First-principles data

We ran r2SCAN molecular dynamics on one impact of a neutral 50 eV Ar atom on rearranged form of amorphous Al2O3 with F (incident along the normal, aimed at a point 0.1 Å from the highest atom, which is F, on a line that passes 0.07 Å from F 1.3 Å above the top and 0.98 Å from Al at the top, slab at 0 K, at the moment of the greatest force on the projectile) (remark: one trajectory, not a mean; a learned potential made the glass) and found that its force on the projectile is 48.0 eV/Å, its distance from the projectile to the nearest F atom is 1.30 Å, its depth of the projectile (below the host's highest atom, negative above it) is -2.32 Å and its kinetic energy of the projectile is 20.84 eV. We ran r2SCAN molecular dynamics on one impact of a neutral 25 eV Ar atom on freestanding monolayer h-BN (incident along the normal, on a line that passes 0.71 Å from B at the top and 0.73 Å from N at the top, slab at 0 K, at the moment of the greatest force on the projectile) (remark: one trajectory, not a mean) and found that its force on the projectile is 26.7 eV/Å, its distance from the projectile to the nearest B atom is 1.49 Å, its depth of the projectile (below the host's highest atom, negative above it) is -1.13 Å and its kinetic energy of the projectile is 6.35 eV. We ran r2SCAN molecular dynamics on one impact of a neutral 25 eV Xe atom on Si(100)-2×1 fully covered by F-Si-Si-F dimers (incident along the normal, on a line that passes 1.31 Å from Si 2.5 Å below the top and 0.63 Å from Si 3.9 Å below the top, slab at 0 K, at the moment of the greatest force on the projectile) (remark: one trajectory, not a mean) and found that its force on the projectile is 10.6 eV/Å, its distance from the projectile to the nearest Si atom is 2.29 Å, its depth of the projectile (below the host's highest atom, negative above it) is 0.79 Å and its kinetic energy of the projectile is 11.91 eV. When one impact of a neutral 35 eV Ar atom on rearranged form of bare β-Si3N4(0001) (incident along the normal, aimed at a point 0.1 Å from the middle of the widest gap between the top atoms, on a line that passes 0.24 Å from N 1.7 Å below the top and 1.54 Å from Si 1.9 Å below the top, slab at 0 K, at the moment of the greatest force on the projectile) is calculated with r2SCAN molecular dynamics (remark: one trajectory, not a mean), the force on the projectile is 28.5 eV/Å, the distance from the projectile to the nearest N atom is 1.62 Å, the depth of the projectile (below the host's highest atom, negative above it) is 0.39 Å and the kinetic energy of the projectile is 17.76 eV. When one impact of a neutral 50 eV Ar atom on fluorinated monoclinic HfO2(-111), with 18.3 F per nm², after adding 6.1 HF per nm² (incident along the normal, on a line that passes 1.12 Å from H 2.2 Å below the top and 0.58 Å from O 2.9 Å below the top, slab at 0 K, at the moment of the greatest force on the projectile) is calculated with r2SCAN molecular dynamics (remark: one trajectory, not a mean), the force on the projectile is 36.1 eV/Å, the distance from the projectile to the nearest Hf atom is 1.75 Å and the depth of the projectile (below the host's highest atom, negative above it) is 2.49 Å. We ran r2SCAN molecular dynamics on one impact of a neutral 25 eV Ne atom on amorphous SiO2 with 1.4 free OH per nm² (incident along the normal, aimed at a point 0.1 Å from the highest Si atom, on a line that passes 1.28 Å from O at the top and 1.96 Å from H 0.1 Å above the top, slab at 0 K, at the moment of the greatest force on the projectile) (remark: one trajectory, not a mean; a learned potential made the glass) and found that its force on the projectile is 41.4 eV/Å, its distance from the projectile to the nearest Si atom is 1.25 Å and its depth of the projectile (below the host's highest atom, negative above it) is -0.16 Å. When one impact of a neutral 75 eV Ar atom on clean (0001) surface of ruthenium (incident along the normal, aimed at a point 0.1 Å from the middle of the widest gap between the top atoms, on a line that passes 1.46 Å from Ru at the top and 1.58 Å from Ru at the top, slab at 0 K, at the moment of the greatest force on the projectile) is calculated with r2SCAN molecular dynamics (remark: one trajectory, not a mean), the force on the projectile is 135.5 eV/Å, the distance from the projectile to the nearest Ru atom is 1.29 Å, the depth of the projectile (below the host's highest atom, negative above it) is 0.91 Å and the kinetic energy of the projectile is 2.81 eV.